DFT results

r2SCAN + T-matrix and Boltzmann transport gives Cl_i in GaAs (q = +1, without phonon-carrier scattering) (remark: this method missed its lab check on dopants that give free carriers; the defect's scattering is probably a little low; rough, as an atom is too loosely held to be harmonic) a lattice contribution to the thermal conductivity at room temperature with 1 × 10¹⁷ defects per cm³ of 42.5 W/(m·K), a κ_ph (T = 300 K, n_def = 1 × 10¹⁸ cm⁻³) of 41.8 W/(m·K), a lattice thermal conductivity κ_l (300 K, 1e19 defects/cm³) of 37.1 W/(m·K), a lattice thermal conductivity at room temperature for a defect concentration of 1 × 10²⁰ cm⁻³ of 22.6 W/(m·K) and a phonon thermal conductivity at room temperature and a defect density of 1 × 10²¹ cm⁻³ of 9.57 W/(m·K). HSE06 (partly with r2SCAN force constants) + T-matrix and Boltzmann transport gives Si_N in GaN (neutral spin-1/2 defects at 1×10²⁰ cm⁻³, direction-averaged) (remark: the same calculation in r2SCAN missed its lab check; leaves out scattering by the defect's spin or reorientation; the change in the bonds probably reaches beyond the atoms calculated; from a small supercell, whose images affect the defect strongly) a lattice thermal conductivity at room temperature with defect scattering from the mass difference only of 233 W/(m·K) and a phonon thermal conductivity at room temperature with defect-induced force-constant changes but no mass difference of 74.3 W/(m·K). PBEsol (partly with r2SCAN force constants) + T-matrix and Boltzmann transport predicts that Cd on C's site in 4H-SiC [P63mc] (4H polytype, hexagonal (h) C site, neutral, 2 unpaired electrons, 1e20 defects/cm³) (remark: the same calculation in r2SCAN missed its lab check; leaves out scattering by the defect's spin or reorientation; from a small supercell, whose images affect the defect strongly) has a κ_lat perpendicular to c at room temperature of 115 W/(m·K) and a κ_ph(300 K) along c of 110 W/(m·K). HSE06 (partly with r2SCAN force constants) + T-matrix and Boltzmann transport predicts that Ce on Zn's site in ZnInGaO4 [R3m] (ordered model, charge +2, no free-carrier scattering, 1e20 defects/cm³) (remark: the same calculation in r2SCAN missed its lab check on dopants that give free carriers; the defect's scattering is probably a little low; the real, disordered material conducts heat much less well) has a κ_lat perpendicular to c at room temperature of 16.9 W/(m·K) and a κ_ph(300 K) along c of 11.5 W/(m·K). r2SCAN + T-matrix and Boltzmann transport predicts that N_O in ZnO (orientation-averaged, defect charge +1, spin moment 2 μ_B, neglecting scattering by free electrons and holes) (remark: this method missed its lab check on dopants that give free carriers; the defect's scattering is probably a little low; leaves out scattering by the defect's spin or reorientation; sensitive to a small gap between the defect's levels) has a lattice contribution to the thermal conductivity at room temperature with 1 × 10¹⁷ defects per cm³ of 48.1 W/(m·K), a κ_ph (T = 300 K, n_def = 1 × 10¹⁸ cm⁻³) of 47.8 W/(m·K), a lattice thermal conductivity κ_l (300 K, 1e19 defects/cm³) of 45.7 W/(m·K), a lattice thermal conductivity at room temperature for a defect concentration of 1 × 10²⁰ cm⁻³ of 34.2 W/(m·K) and a phonon thermal conductivity at room temperature and a defect density of 1 × 10²¹ cm⁻³ of 14.5 W/(m·K). PBEsol (partly with r2SCAN force constants) + T-matrix and Boltzmann transport gives H_O in alpha-Al2O3 [R-3c] (net charge -2 e, 1 unpaired e⁻, H relaxed off-site as in an interstitial-vacancy complex, free-carrier scattering not included, orientation-averaged) (remark: the same calculation in r2SCAN missed its lab check on dopants that give free carriers; the defect's scattering is probably a little low; leaves out scattering by the defect's spin or reorientation) a lattice contribution to the thermal conductivity at room temperature with 1 × 10¹⁷ defects per cm³ of 36.4 W/(m·K), a κ_ph (T = 300 K, n_def = 1 × 10¹⁸ cm⁻³) of 36.1 W/(m·K), a lattice thermal conductivity κ_l (300 K, 1e19 defects/cm³) of 33.6 W/(m·K), a lattice thermal conductivity at room temperature for a defect concentration of 1 × 10²⁰ cm⁻³ of 22.9 W/(m·K) and a phonon thermal conductivity at room temperature and a defect density of 1 × 10²¹ cm⁻³ of 9.08 W/(m·K). HSE06 (partly with r2SCAN force constants) + T-matrix and Boltzmann transport gives Ni_Hf in baddeleyite-type HfO2 (1 × 10^20 defects per cm^3, each with charge -2 and 2 unpaired electrons, no scattering by free carriers, mean over crystal directions) (remark: the same calculation in r2SCAN missed its lab check on dopants that give free carriers; leaves out scattering by the defect's spin or reorientation; the host's anharmonic force constants fit less well than usual) a lattice thermal conductivity at room temperature with defect scattering from the mass difference only of 12.4 W/(m·K). PBEsol (partly with r2SCAN force constants) + T-matrix and Boltzmann transport predicts that Fe_Ga in β-Ga2O3 (Ga octahedral site, q=+1, 2 unpaired spins, no phonon scattering by free carriers, 1E20 cm-3, average over directions) (remark: the same calculation in r2SCAN missed its lab check on dopants that give free carriers; the defect's scattering is probably a little low; leaves out scattering by the defect's spin or reorientation; the change in the bonds probably reaches beyond the atoms calculated; sensitive to a small gap between the defect's levels) has a phonon thermal conductivity at room temperature with defect-induced force-constant changes but no mass difference of 16.1 W/(m·K). r2SCAN + T-matrix and Boltzmann transport gives Ba_C in diamond (C) (q = -2, without phonon-carrier scattering) (remark: this method missed its lab check on dopants that give free carriers; rough, as it's largely extrapolated to long waves) a phonon thermal conductivity at room temperature and a defect density of 1 × 10²¹ cm⁻³ of 81.7 W/(m·K). HSE06 (partly with r2SCAN force constants) + T-matrix and Boltzmann transport gives W_B in zinc-blende BP [F-43m] (charge state q = 0, spin S = 1/2, defect density 1×10²⁰ cm⁻³) (remark: the same calculation in r2SCAN missed its lab check; leaves out scattering by the defect's spin or reorientation; rough, as its electronic state depends on the k-points; the force constants are rough) a lattice thermal conductivity at room temperature with defect scattering from the mass difference only of 133 W/(m·K) and a phonon thermal conductivity at room temperature with defect-induced force-constant changes but no mass difference of 194 W/(m·K). r2SCAN + T-matrix and Boltzmann transport gives Mg_Sn in tetragonal rutile SnO2 (1×10²⁰ defects per cm³ in the -1 charge state, 1 unpaired spin each, without phonon-carrier scattering, isotropic average) (remark: this method missed its lab check on dopants that give free carriers; the defect's scattering is probably a little low; leaves out scattering by the defect's spin or reorientation; the change in the bonds probably reaches beyond the atoms calculated; sensitive to a small gap between the defect's levels) a lattice thermal conductivity κ_L at room temperature for a boundary mean free path of 20 nm of 9.64 W/(m·K), a lattice thermal conductivity κ_L at room temperature for a boundary mean free path of 100 nm of 16.5 W/(m·K) and a lattice thermal conductivity κ_L at room temperature for a boundary mean free path of 1000 nm of 25.1 W/(m·K). HSE06 (partly with r2SCAN force constants) + T-matrix and Boltzmann transport gives Er on In's site in bixbyite In2O3 [Ia-3] (C2-symmetric In site, charge +2, no free-carrier scattering, 1e20 defects/cm³) (remark: the same calculation in r2SCAN missed its lab check on dopants that give free carriers; the defect's scattering is probably a little low) a lattice thermal conductivity κ_L at room temperature for a boundary mean free path of 20 nm of 3.29 W/(m·K), a lattice thermal conductivity κ_L at room temperature for a boundary mean free path of 100 nm of 5.19 W/(m·K) and a lattice thermal conductivity κ_L at room temperature for a boundary mean free path of 1000 nm of 8.53 W/(m·K).